DFT results

IrMnO4 (Cmmm) / RPBE (remark: not the ground state) / density of states within about 0.2 eV of the Fermi level: 0.477 states/eV per atom / spin polarisation near the Fermi level: 49.28 % / largest spin moment on one atom: 2.942 μB